{"formula": "columbium (Nb)", "case": "manganese-vacancy complex, in the lowest form on its migration path", "xc": "GGA-PBEsol", "remark": "this method missed its lab check", "defect relaxation volume [Å^3]": -15.5}
{"formula": "IrAl", "sg": "Pm-3m", "case": "H trapped at a vacancy of Al, H next to 2 Ir", "xc": "r²SCAN", "remark": "the real crystal is probably full of vacancies, unlike this ideal one; rough, from a coarse k-mesh", "defect relaxation volume [Å^3]": -4.9}
{"formula": "metallic silver (Ag)", "case": "substitutional tantalum dopant", "xc": "RPBE", "remark": "the same calculation in PBEsol missed its lab check", "defect relaxation volume [Å^3]": -1.9, "biaxial strain coefficient of the formation energy, (111) plane, tensile strain positive [meV/%]": 10, "strain coefficient of the formation energy for uniaxial stress along [100], tension positive [meV/%]": 1}
{"formula": "hcp Co", "sg": "P63/mmc", "case": "interstitial H, in the lowest form on its migration path", "xc": "RPBE", "remark": "a rival form or path lies close; this method missed its lab check", "defect relaxation volume [Å^3]": 2.0}
{"formula": "c-boron nitride", "case": "pair made of carbon substituting for nitrogen and a nitrogen vacancy, in its lowest form at each charge", "xc": "HSE", "remark": "not checked against measurements", "relaxation volume in charge state 0 [Å^3]": 0.8, "(dE_f/dε_∥)_min over orientations, (001) biaxial strain, tension positive, q = 0 [meV/%]": -42, "biaxial strain coefficient of the defect formation energy ((001) plane, tensile positive), highest value over all orientations, charge state 0 [meV/%]": -11, "minimum ∂E_form/∂ε over orientations, uniaxial tension along [110] with lateral relaxation, charge state 0 [meV/%]": -35, "highest slope of formation energy vs. tensile strain among defect orientations, uniaxial stress along [110], charge 0 [meV/%]": -6}
{"formula": "tantalum(IV) carbide (TaC)", "sg": "Fm-3m, #225", "case": "one O atom captured by the Ta monovacancy, O next to 5 Ta, host C displaced off the lattice sites", "xc": "r²SCAN", "remark": "rough, from a coarse k-mesh", "defect relaxation volume [Å^3]": -2.6}
{"formula": "monoclinic zirconium(IV) oxide", "case": "aluminum in an interstitial position, in the lowest form on its migration path", "xc": "GGA-PBEsol", "remark": "not checked against measurements", "relaxation volume for q = +3, EF at the VBM [Å^3]": 5.5, "relaxation volume ΔV_rel of the +3 charge state, Fermi energy at the conduction band edge [Å^3]": 8.4}
{"formula": "α-quartz GeO2", "sg": "P3121", "case": "F on O's site, in its lowest form at each charge", "xc": "HSE", "remark": "not checked against measurements", "relaxation volume for q = +1, EF at the VBM [Å^3]": -1.6, "relaxation volume ΔV_rel of the +1 charge state, Fermi energy at the conduction band edge [Å^3]": 7.4, "∂E^f/∂ε_biax, (001) plane, tensile ε > 0, q = +1, EF = VBM [meV/%]": 17, "strain sensitivity of the defect formation energy under [100] uniaxial tensile stress, signed minimum over orientations (q = +1, Fermi level at VBM) [meV/%]": -2, "max. dE_f/dε over orientations (uniaxial stress ∥ [100], tensile ε > 0, q = +1, EF = E_VBM) [meV/%]": 12}
{"formula": "indium gallium zinc oxide (InGaZnO₄)", "sg": "P2/m, #10", "case": "tin substituting for indium, with its cations ordered, in its lowest form at each charge", "xc": "HSE", "remark": "not checked against measurements", "relaxation volume for q = +1, EF at the VBM [Å^3]": 0.5, "relaxation volume ΔV_rel of the +1 charge state, Fermi energy at the conduction band edge [Å^3]": 4.2, "∂E^f/∂ε_biax, (001) plane, tensile ε > 0, q = +1, EF = VBM [meV/%]": 115, "first derivative of the defect formation energy with respect to tensile strain, [100] uniaxial stress, q = +1, Fermi level pinned at the top of the valence band [meV/%]": 28}
{"formula": "MgO", "sg": "Fm-3m", "case": "Al on Mg's site next to interstitial H, in its lowest form at each charge", "xc": "DD-r²SCAN", "remark": "not checked against measurements", "relaxation volume in charge state 0 [Å^3]": 6.5, "(dE_f/dε_∥)_min over orientations, (001) biaxial strain, tension positive, q = 0 [meV/%]": -134, "biaxial strain coefficient of the defect formation energy ((001) plane, tensile positive), highest value over all orientations, charge state 0 [meV/%]": -41, "minimum ∂E_form/∂ε over orientations, uniaxial tension along [110] with lateral relaxation, charge state 0 [meV/%]": -80, "highest slope of formation energy vs. tensile strain among defect orientations, uniaxial stress along [110], charge 0 [meV/%]": -14}
{"formula": "4H-carborundum", "case": "pair made of arsenic substituting for silicon and fluorine substituting for carbon, in its lowest form at each charge", "xc": "DD-r²SCAN", "remark": "not checked against measurements", "relaxation volume in charge state 0 [Å^3]": 8.8, "dE_f/dε for biaxial strain in the (001) plane, tension positive, q = 0 [meV/%]": -58, "minimum ∂E_form/∂ε over orientations, uniaxial tension along [100] with lateral relaxation, charge state 0 [meV/%]": -103, "highest slope of formation energy vs. tensile strain among defect orientations, uniaxial stress along [100], charge 0 [meV/%]": 113}
{"formula": "Si2N2O", "sg": "Cmc21", "case": "Cr on Si's site, in its lowest form at each charge", "xc": "r²SCAN", "remark": "not checked against measurements", "relaxation volume for q = -1, EF at the VBM [Å^3]": 11.2, "relaxation volume ΔV_rel of the -1 charge state, Fermi energy at the conduction band edge [Å^3]": 0.6}
{"formula": "β-gallium sesquioxide", "case": "palladium in an interstitial position, in the lowest form on its migration path", "xc": "r²SCAN", "remark": "not checked against measurements", "relaxation volume in charge state 0 [Å^3]": 17.4}
{"formula": "elemental silicon (Si)", "case": "substitutional beryllium dopant, in its lowest form at each charge", "xc": "r²SCAN", "remark": "the spin is unsure", "relaxation volume in charge state 0 [Å^3]": -6.1, "dE_f/dε for biaxial strain in the (001) plane, tension positive, q = 0 [meV/%]": 47, "minimum ∂E_form/∂ε over orientations, uniaxial tension along [110] with lateral relaxation, charge state 0 [meV/%]": -5, "highest slope of formation energy vs. tensile strain among defect orientations, uniaxial stress along [110], charge 0 [meV/%]": 49}
{"formula": "titanium trialuminide (TiAl₃)", "sg": "I4/mmm, #139", "case": "one F atom captured by the Al monovacancy, the lowest of the inequivalent Al sites, F next to 2 Ti and 2 Al", "xc": "r²SCAN", "remark": "rough, from a coarse k-mesh", "defect relaxation volume [Å^3]": -1.1}
{"formula": "C54 TiSi2", "sg": "Fddd", "case": "Nb on Ti's site next to a vacancy of Ti, in the lowest form on its migration path", "xc": "r²SCAN", "remark": "a rival form or path lies close; not checked against measurements", "defect relaxation volume [Å^3]": -1.7}